Computed values

When gaseous SnF2Br2 (name: dibromodifluorotin) is calculated with ωB97M-V//ωB97X-D3(BJ), the Br(4p) character of the hole left by vertical ionisation is 99 % and the RMS radius of the vertically ionized orbital is 2.4 angstrom.
We ran ωB97M-V//ωB97X-D3(BJ) on gaseous CHCl2Br (name: bromodichloromethane) and found that its Br(4p) character of the hole left by vertical ionisation is 75 %, its Cl(3p) character of the hole left by vertical ionisation is 25 % and its RMS radius of the vertically ionized orbital is 1.8 angstrom.
When gaseous IrOBr4 (name: tetrabromooxoiridium) is calculated with ωB97M-V//ωB97X-D3(BJ) (remark: spin-contaminated; lacks the spin-orbit correction), the Br(4p) character of the hole left by vertical ionisation is 75 %, the Ir(5d) character of the hole left by vertical ionisation is 18 %, the O(2p) character of the hole left by vertical ionisation is 6 % and the RMS radius of the vertically ionized orbital is 2.4 angstrom.
We ran ωB97M-V//ωB97X-D3(BJ) on gaseous WBr6 (name: tungsten hexabromide) and found that its Br(4p) character of the hole left by vertical ionisation is 100 % and its RMS radius of the vertically ionized orbital is 2.4 angstrom.
When gaseous CH2FBr (name: bromofluoromethane) is calculated with ωB97M-V//ωB97X-D3(BJ), the Br(4p) character of the hole left by vertical ionisation is 92 %, the H(1s) character of the hole left by vertical ionisation is 5 % and the RMS radius of the vertically ionized orbital is 1.4 angstrom.
When gaseous CrBr4 (name: chromium tetrabromide) is calculated with ωB97M-V//ωB97X-D3(BJ) (remark: spin-contaminated), the Br(4p) character of the hole left by vertical ionisation is 51 %, the Cr(3d) character of the hole left by vertical ionisation is 46 % and the RMS radius of the vertically ionized orbital is 1.8 angstrom.
When gaseous ScCl2Br (name: bromodichloroscandium) is calculated with ωB97M-V//ωB97X-D3(BJ), the Br(4p) character of the hole left by vertical ionisation is 84 %, the Cl(3p) character of the hole left by vertical ionisation is 13 % and the RMS radius of the vertically ionized orbital is 1.8 angstrom.
When gaseous CF3Br (name: bromotrifluoromethane) is calculated with ωB97M-V//ωB97X-D3(BJ), the Br(4p) character of the hole left by vertical ionisation is 95 %, the F(2p) character of the hole left by vertical ionisation is 4 % and the RMS radius of the vertically ionized orbital is 1.3 angstrom.
When gaseous GeMeBr3 (name: tribromo(methyl)germane) is calculated with ωB97M-V//ωB97X-D3(BJ), the Br(4p) character of the hole left by vertical ionisation is 100 % and the RMS radius of the vertically ionized orbital is 2.5 angstrom.
When gaseous SnMe2Br2 (name: dibromodimethyltin) is calculated with ωB97M-V//ωB97X-D3(BJ), the Br(4p) character of the hole left by vertical ionisation is 58 %, the C(2p) character of the hole left by vertical ionisation is 34 % and the RMS radius of the vertically ionized orbital is 2.5 angstrom.
We ran ωB97M-V//ωB97X-D3(BJ) on gaseous NBr (name: nitrogen monobromide) (remark: spin-contaminated) and found that its Br(4p) character of the hole left by vertical ionisation is 53 %, its N(2p) character of the hole left by vertical ionisation is 46 % and its RMS radius of the vertically ionized orbital is 1.4 angstrom.
We ran ωB97M-V//ωB97X-D3(BJ) on gaseous SiHF2Br (name: bromodifluorosilane) and found that its Br(4p) character of the hole left by vertical ionisation is 91 %, its H(1s) character of the hole left by vertical ionisation is 5 % and its RMS radius of the vertically ionized orbital is 1.4 angstrom.